According to OFR2, CsNaMg2As2 (P4mm) has a formation energy of -0.69 eV/atom.
At the DFT (LDA) level, cubic Pb2AlTaO6 (Fm-3m) shows a Poisson's ratio (Hill average) of 0.280, a longitudinal speed of sound in a polycrystal of 5.791 km/s, a transverse speed of sound in a polycrystal of 3.200 km/s and an elastic Debye temperature of 467.9 K.
At the DFT-r2SCAN level, rhombohedral Pb8Si7C (R3m) (in the unit cell of Sn8Si7C) shows a mean distance to the nearest neighbour of 2.470 Å and a mean distance from the Pb site to its first shell of neighbours of 2.626 Å.
According to DFT-r2SCAN, monoclinic Ca2VAsO7 (Cm) (+1% [100] uniaxial strain) has a static dielectric constant of 8.3.
At the rev-vdW-DF2 level, rhombohedral Ta4Mo (R-3m) (uniaxial [11-20] strain of +2.25%, laterally clamped) shows a computed band gap of 0.00 eV.
At the EAM (force field) level, Pt4AgTi3Cu2 (Pmmm) shows a volume of 15.1 Å³/atom.
According to DFT-r2SCAN, hexagonal CsSe (P-6m2) has a computed band gap of 1.10 eV.
According to DFT (LDA), tetragonal TiZn2Sn (P4/mmm) has a computed band gap of 0.00 eV.
According to DFT-HSE06, Sc2AlGaW2O12 (P-3) has a computed band gap of 3.77 eV.
According to revPBE0, tetragonal KNaS (P4/nmm) has an elastic Debye temperature of 283.4 K.
According to DFT-PBEsol, rhombohedral In2GaAl2N5 (R3m) has a computed smallest direct gap of 0.801 eV.
According to optB88-vdW, trigonal VMoAs2 (P-3m1) has a computed band gap of 0.00 eV.